Relaxed structures from a DFT study of Sc on Hf's site next to Ti on Hf's site in HfO2 (P21/c)

They can include metastable forms, forms that only their symmetry keeps from distorting, and reference structures, such as a clean host or a free molecule. Many lattices were held, and may come from another functional. Learned potentials proposed many of the starting structures, and made any amorphous part.

A supercell with the defect (46 Hf, 96 O, 1 Sc and 1 Ti atoms, net moment 1 μB), relaxed in HSE06:
144
Lattice="-4.2489 10.3633 -5.2169 4.2489 10.3633 5.2169 11.0918 -5.1816 -5.2374" pbc="T T T"
Sc 7.669 5.284 -8.89
O 6.141 6.508 -7.939
O 6.616 3.82 -7.713
O 6.656 9.021 -7.735
O 8.471 0.886 -7.051
O 8.543 6.107 -7.145
O 8.503 11.24 -7.067
O 3.352 6.058 -7.039
Hf 5.07 4.974 -6.758
Hf 5.086 10.129 -6.76
Hf 7.289 2.38 -6.308
Hf 7.317 7.526 -6.348
Hf 2.165 7.552 -6.29
O 9.03 -1.703 -6.036
O 3.897 3.462 -6.013
O 8.997 3.5 -6.027
O -1.196 8.624 -5.96
O 3.889 8.66 -6.018
O 9.014 8.659 -6.022
O 10.872 -3.895 -5.366
O 10.85 1.253 -5.368
O 0.634 6.422 -5.357
O 10.865 6.426 -5.359
O 5.739 11.616 -5.35
O 5.736 1.258 -5.339
O 5.747 6.437 -5.345
O 0.627 11.624 -5.331
O 10.888 11.602 -5.343
O 6.207 3.926 -5.106
O 1.046 9.081 -5.072
O 6.22 9.1 -5.124
O 8.075 6.855 -4.477
O -2.074 11.982 -4.47
O 8.059 12.052 -4.454
O 8.054 1.711 -4.439
O 2.949 6.897 -4.434
O 2.927 12.079 -4.43
Hf 9.76 2.814 -4.152
Ti -0.581 8.037 -4.156
Hf 4.656 7.99 -4.155
Hf 9.763 7.984 -4.159
Hf 9.778 -2.401 -4.147
Hf 4.635 2.816 -4.132
Hf -0.351 13.218 -4.134
Hf 4.643 13.167 -4.144
Hf 9.752 13.17 -4.149
Hf 6.878 0.217 -3.7
Hf 11.989 0.215 -3.72
Hf 1.718 5.448 -3.722
Hf 6.87 5.397 -3.705
Hf 11.992 5.395 -3.707
Hf 1.75 10.547 -3.688
Hf 6.871 10.572 -3.707
Hf 11.989 10.584 -3.711
Hf 6.865 15.764 -3.704
O 8.59 -0.886 -3.42
O 3.447 4.314 -3.413
O 8.577 4.294 -3.406
O -1.583 9.379 -3.432
O 3.479 9.487 -3.414
O 8.577 9.462 -3.407
O 3.477 14.68 -3.421
O 8.57 14.66 -3.418
O 10.434 1.33 -2.751
O 0.158 6.598 -2.777
O 5.306 1.33 -2.722
O 5.308 6.517 -2.737
O 10.429 6.517 -2.743
O 0.213 11.721 -2.732
O 5.31 11.694 -2.736
O 10.416 11.689 -2.744
O 5.3 16.886 -2.741
O 5.779 -1.327 -2.486
O 10.894 3.847 -2.51
O 0.652 3.878 -2.509
O 5.767 3.85 -2.499
O 5.786 9.028 -2.503
O 10.907 9.037 -2.515
O 0.698 9.08 -2.466
O 0.686 14.227 -2.503
O 5.78 14.208 -2.501
O 7.629 0.88 -1.83
O 2.473 6.069 -1.834
O 7.628 6.076 -1.832
O 12.74 6.062 -1.831
O 2.515 11.24 -1.813
O 7.621 11.245 -1.829
O 2.503 16.429 -1.815
O 2.492 0.873 -1.721
Hf 4.189 4.977 -1.553
Hf 4.226 -0.228 -1.494
Hf -0.913 4.992 -1.539
Hf 9.335 4.968 -1.537
Hf -0.885 10.143 -1.54
Hf 4.219 10.147 -1.533
Hf 9.333 10.15 -1.541
Hf -0.892 15.319 -1.521
Hf 4.224 15.336 -1.529
Hf 1.282 2.42 -1.131
Hf 6.454 2.37 -1.101
Hf 11.552 2.367 -1.104
Hf 1.308 7.577 -1.113
Hf 6.441 7.56 -1.094
Hf 11.565 7.56 -1.1
Hf 1.335 12.729 -1.084
Hf 6.439 12.738 -1.088
Hf 1.326 17.928 -1.072
O 3.037 3.475 -0.783
O 8.153 3.47 -0.81
O 13.249 3.473 -0.814
O 3.043 8.647 -0.801
O 8.145 8.671 -0.787
O 3.038 13.833 -0.807
O 4.877 6.444 -0.127
O 9.989 6.446 -0.131
O 4.875 11.618 -0.121
O 0.266 3.91 0.116
O 5.373 3.942 0.106
O 10.461 3.923 0.102
O 0.232 9.097 0.124
O 5.352 9.113 0.12
O 10.467 9.108 0.106
O 0.239 14.28 0.112
O 5.347 14.284 0.107
O 0.207 19.429 0.098
O 2.078 6.877 0.781
O 7.191 6.912 0.787
O 12.304 6.89 0.773
O 2.077 12.077 0.794
O 7.177 12.068 0.816
O 2.132 17.285 0.812
Hf 3.776 7.985 1.075
Hf 8.903 8.002 1.08
Hf 3.784 13.178 1.064
Hf 6.028 5.427 1.524
Hf 6 10.566 1.532
O 2.586 4.222 1.82
O 2.618 9.488 1.82
O 2.605 14.68 1.798
O 7.704 9.479 1.855
O 4.437 6.517 2.489
O 4.461 11.716 2.485
O 4.928 9.036 2.732
Hf 3.361 10.145 3.715
